Calculated properties

## Bi3Mn2Sb3O14 (space group R-3m)
r2SCAN+U results
electron effective mass: 0.62 m_e

## Li6OF4 (space group Cmcm, No. 63)
r2SCAN results
electron effective mass: 1.10 m_e

## CaPbTi2O6 (space group Amm2, No. 38)
r2SCAN results
electron effective mass: 1.10 m_e

## kieserite (MgSO4·H2O)
r2SCAN results
electron effective mass: 0.51 m_e

## C14H12N6S2 (space group P-1, No. 2)
r2SCAN+rVV10 results
electron effective mass: 18.00 m_e

## Ba3Ge2P4 (space group C2/c, No. 15)
r2SCAN+rVV10 results
electron effective mass: 0.44 m_e

## Rb3KZn2Pb2 (space group Pm, No. 6)
r2SCAN results
electron effective mass: 0.45 m_e

## C6H15Cl3N3Sc (space group P21/m, No. 11)
r2SCAN+rVV10 results
electron effective mass: 19.00 m_e